Computed values

[the RPA on a reaction (on r2SCAN's orbitals)] cubic NaCaNiH6 (F-43m): RPA decomposition energy per H2 released = -0.20 eV per molecule
[RPBE] tetragonal CaAg2Ge2 (I4/mmm), compare: mixture: RPBE band gap = 0.00 eV